First-principles data

Crystal	System	Functional	Remark	Result
Sr on Al's site in a stack of amorphous Al2O3 between Mo(110) electrodes with 6.2 more O per nm²	2.4 Å from the electrode surface plane at interface 1, coordinated by 5 O, 8.9×10¹³ cm⁻²	HSE06 hybrid DFT	one site in one model	number of electrons transferred from the defect to the electrode (Bader) -0.38; Bader charge of the Sr atom 1.52 e
interstitial F in a stack of amorphous ZrO2 between TiN(001) electrodes with 5.2 more O per nm²	2.4 Å from the electrode's outer plane at interface 1, 8.6×10¹³ per cm²	LAK	one site in one model; only metastable here	number of electrons transferred from the defect to the electrode (Bader) -0.43; Bader charge of the F atom -0.75 e
Mg on Hf's site in a stack of amorphous HfO2 between TiN(001) electrodes	2.4 Å from the electrode's outer plane at interface 1, at a site bonded to 1 N + 5 O, 8.6×10¹³ per cm²	GGA-PBEsol	one site in one model	number of electrons transferred from the defect to the electrode (Bader) -0.81; Bader charge of the Mg atom 1.74 e